(10-11)-oriented W6Ni7 surface (space group R-3m), film 4.0 angstroms in thickness / r2SCAN / average distance from each atom to its closest neighbor: 2.416 Å / distance between the top and bottom atomic planes of the slab: 3.145 Å / shortest interatomic distance: 2.333 Å